Computed values

| Formula | Case | Method | Remark | Result |
|---|---|---|---|---|
| free-standing HfO<sub>2</sub> slab (parent phase: polar orthorhombic Pca21, orientation: (010), cation layers: 4) | polar axis: c, adsorbed H<sub>2</sub>O: 2 per face, cell area: 26 Å² | r2SCAN+rVV10 | not checked against measurements | spacing between cation layers 1 and 2 (counted from the surface, mean of both faces) 2.298 Å; spacing between cation layers 2 and 3 (counted from the surface, mean of both faces) 2.683 Å |
| a free-standing (011) film of 8 cation layers cut from polar orthorhombic (Pca21) Hf0.5Zr0.5O2 | polar axis c, Hf and Zr in alternate planes, with 3 H2O taken up on each face and 1 × (H⁺ taken off on the positive face and H⁺ added on the negative face) per 37 Å² cell | r2SCAN+rVV10 | not checked against measurements | spacing between cation layers 1 and 2 (counted from the polarization's positive face) 1.649 Å; spacing between cation layers 2 and 3 (counted from the polarization's positive face) 1.850 Å; spacing between cation layers 3 and 4 (counted from the polarization's positive face) 1.758 Å; spacing between cation layers 4 and 5 (counted from the polarization's positive face) 1.803 Å; spacing between cation layers 5 and 6 (counted from the polarization's positive face) 1.771 Å; spacing between cation layers 6 and 7 (counted from the polarization's positive face) 1.808 Å |
| a free-standing (001) film of 6 cation layers cut from polar orthorhombic (Pca21) ZrO2 | polar axis c, with 1 × (O replaced by N on the positive face and H⁺ added on the negative face) per 27 Å² cell | r2SCAN+rVV10 | not checked against measurements | spacing between cation layers 1 and 2 (counted from the polarization's positive face) 2.211 Å; spacing between cation layers 2 and 3 (counted from the polarization's positive face) 2.585 Å; spacing between cation layers 3 and 4 (counted from the polarization's positive face) 2.522 Å; spacing between cation layers 4 and 5 (counted from the polarization's positive face) 2.556 Å; spacing between cation layers 5 and 6 (counted from the polarization's positive face) 2.509 Å |